| formula | space group | system | theory | remark | result | experiment |
|---|---|---|---|---|---|---|
| Pb<sub>2</sub>Sn<sub>2</sub>I<sub>7</sub>Br | - | two-dimensional crystal | PET-OMat-S (machine-learned potential) | - | energy of mixing from PbSnBr4 and PbSnI4 as such sheets 1.385 meV/atom | - |
| cubic TaMn<sub>2</sub>Al | Fm-3m | (110) surface, 6.3 Å thick film | PBEsol | - | work function 4.8 eV | - |
| cubic TaWMo<sub>2</sub> | Fm-3m | (110) surface, 9.0 Å thick film | PBE | doubtful: it includes the strain energy of another functional's geometry | surface energy 2.9 J/m2 | - |
| monoclinic Ga<sub>6</sub>P<sub>5</sub>As | C2 | - | PBEsol | - | hole mass (harmonic mean over directions) 0.173 m_e | - |
| AsBrCu2(11-20) slab | P3m1 | 8.9 Å thick film | PBEsol | - | surface energy 0.1 J/m2 | - |
| cubic Cs<sub>2</sub>SnI<sub>6</sub> | Fm-3m | (111) surface, 13.9 Å thick film | PBE | - | ionization energy 5.7 eV | Cs2SnI6 (Fm-3m): ionisation energy 5.92 eV (approximate value, X-ray photoelectron spectroscopy) |
| trigonal ordered Cd<sub>0.5</sub>Zn<sub>0.5</sub>O | P3m1 | N<sub>O</sub> defect (next to 1 Cd and 3 Zn), 1 in every 18 substituted | PBEsol | - | lattice constant a 3.378 Å; lattice constant c 5.628 Å; mean distance from the doped site to its 4 nearest neighbours 2.020 Å; change in volume per atom -0.201 % | - |
| rhombohedral ordered Mg<sub>0.75</sub>Zn<sub>0.25</sub>O | R-3m | (11-20) surface, 4.5 Å thick film | PBE | - | ionization energy 4.3 eV | - |
| WMn | Cmm2 | - | MACE-MPA-0 (machine-learned potential) | - | volume 14 Å³/atom | - |
| monoclinic HfSi<sub>2</sub>N<sub>4</sub> | Cc | - | HSE06@PBE | - | calculated band gap 3.2 eV | - |
| monoclinic Ag<sub>3</sub>In | C2/m | - | r2SCAN | - | lattice constant a 12.53 Å; lattice constant b 3.102 Å; lattice constant c 9.949 Å; β of the conventional cell 128.9 ° | - |
| pyrochlore Ir<sub>2</sub>Pb<sub>2</sub>O<sub>7</sub> | - | V<sub>O</sub><sup>×</sup> defect (4-fold site), relative to the pure elements, supercell of 44 atoms | MACE-MPA-0 (machine-learned potential) | - | formation energy 0.3 eV | - |
| tetragonal PbGeSe<sub>2</sub> | I4<sub>1</sub>/amd | - | LDA | - | volume 24 Å³/atom | - |
| ScCu2 | I4/mmm | Pt substituting for Cu, 1 in 18 | revPBE | - | density of states within about 0.4 eV of the Fermi level 0.411 states/eV per atom | - |
| monoclinic In<sub>3</sub>PAsSb | Cm | (010) surface, 8.7 Å thick film | PBEsol+D3 | - | ionization energy 4.9 eV | - |
| monoclinic WMo<sub>2</sub> | C2/m | Pb<sub>Mo</sub> defect (next to 4 Mo and 4 W), 1 in every 24 substituted | PET-OMat-S (machine-learned potential) | - | substitution energy 2.9 eV | - |
| AlCu | P4/mmm | under +1.5% of biaxial strain in the (001) plane | PBEsol | - | lattice constant a 2.860 Å; lattice constant c 3.170 Å | - |
| CuAu-ordered GaAs<sub>0.5</sub>Sb<sub>0.5</sub> | P-4m2 | Si<sub>Ga</sub> defect, 1 in every 16 substituted | PBEsol | - | lattice constant a 4.185 Å; lattice constant c 5.903 Å; mean distance from the doped site to its 4 nearest neighbours 2.518 Å; change in volume per atom 0.371 % | - |
| bct Sn | I4/mmm | (100) surface, 7.9 Å thick film | PBEsol | - | surface energy 0.6 J/m2 | Sn (I41/amd): mean surface energy 0.685 J/m² (solid-vapour, at the melting point) |
| ZrMoIr2Si2 | Pmn21 | (100) surface, 3.8 Å film | PBEsol | - | density of states within about 0.2 eV of the Fermi level 0.886 states/eV per atom | - |
| triclinic NaLiCr<sub>2</sub>O<sub>4</sub> | P-1 | N<sub>i</sub><sup>×</sup> defect, 32-atom host supercell | PBE | - | largest shift of a host atom 1.018 Å | - |
| orthorhombic Ti<sub>3</sub>MoN<sub>2</sub> | Imm2 | (010) surface, 4.1 Å thick film | r2SCAN | - | density of states within about 0.2 eV of the Fermi level 0.909 states/eV per atom | - |
| B2 TiZn | - | Zn<sub>Ti</sub><sup>×</sup> defect, 32-atom host supercell, Zn-rich regime | AM05 | doubtful: it includes the strain energy of another functional's geometry | formation energy 0.3 eV | - |
| monoclinic ordered Hf<sub>0.5</sub>Zr<sub>0.5</sub>N | C2/m | - | PBE | - | density of states within about 0.2 eV of the Fermi level 0.315 states/eV per atom; shear modulus (Hill average) 149.5 GPa; Young's modulus (Hill average) 375.4 GPa; Poisson's ratio (Hill average) 0.255; longitudinal speed of sound in a polycrystal 6.633 km/s; transverse speed of sound in a polycrystal 3.801 km/s | - |